First-principles data

WRu3 [Pm-3m]
functional: r2SCAN+rVV10
bulk elastic modulus: 342 GPa

Li2GdIn [Fm-3m]
functional: PET-OMat-S (machine-learned potential)
remark: without LO-TO splitting
ω_max(Γ): 335 cm-1